Task: estimate the HSE06 hybrid DFT result for Mg on Ge's site in α-quartz GeO2 [P3121] (charge -1, spin 1/2, about C2 symmetry, nucleus: Ge with 4 O at 1.73 to 1.74 Å, 4.43 Å from the atom with the most spin, mean of 2 alike).
Answer: C_Q(⁷³Ge) 9.21 MHz, asymmetry parameter η 0.71 and integrated spin magnetization in the atom's Voronoi volume 0.000 electrons